First-principles data

1. hydroxylated α-cristobalite SiO2(101) (single silanols, 4.9 OH/nm²), band of the Si-O stretch of O bonded to Ru and Si (mixed with the Si-O stretch of OH bonded to Si; one mode per cell) at the reacting site after the step O-Ru(C5H5)* + HCOOH → O-Ru(O2CH)* + CpH (earlier: RuCp2 binds at O-H and loses Cp as CpH), A_cell = 1.6 nm²: DFT-PBEsol (remark: not checked against measurements; the product may have lower forms) integrated IR absorption intensity per cell, polarised along the surface normal 300 km/mol